Formula & Case & Functional & Remark & Quadrupole coupling C_Q of ¹⁷O [MHz] \\
\hline
amorphous form of InGaZnO$_{4}$ & O atom (bonded to 1 In and 2 Ga; 3.23 Å from the defect) at an O vacancy holding two H (charge +2; as one H on metal and a hydroxyl; the missing O was bonded to 3 In and 1 Zn; nearest metals In at 1.8 Å, Zn at 2.0 Å, In at 2.4 Å, In at 2.6 Å and Ga at 3.5 Å) & LAK on r²SCAN geometries & such values missed their lab check; a learned potential made the glass; includes a lasting rearrangement of the glass & 3.90 \\